triclinic Si<sub>2</sub>(OH)<sub>3</sub>F<sub>5</sub> (space group P1) | r²SCAN+rVV10 | density: 3.21 g/cc | cohesive energy per atom: 4.82 eV per atom